4H-SiC, (C_i–Al_Si) defect complex, 4H polytype, charge -1, on the Si site with 4 C at 1.88 to 1.89 Å and the C site with 4 Si at 1.88 to 1.90 Å, atom: C with 1 C at 1.34 Å, 2 Si at 1.78 to 1.87 Å and 1 Al at 2.12 Å, part of the defect
functional: HSE06 ΔSCF on r²SCAN geometries
remark: such values missed their lab check
C 1s core-level shift with respect to the site-averaged pristine bulk value: -0.51 eV

am-Al2O3 with a surface OH concentration of 7.2 per nm², C atom (in C12H31MoN4; bonded to 3 H and N; C-N 1.46 Å; one of 3 alike) of reacted Mo(NtBu)2(NMe2)2 (turned into C12H31MoN4 (with H from the slab, on O)), coverage 0.45 per nm²
functional: HSE06 ΔSCF on r²SCAN+rVV10 geometries
remark: not checked against measurements; one small patch, and a learned potential made the glass; the surface is metastable, as it has a lower form; other products may be lower
core-level C 1s binding-energy shift relative to C bonded to 3 H and N in gaseous Mo(NtBu)2(NMe2)2: -0.15 eV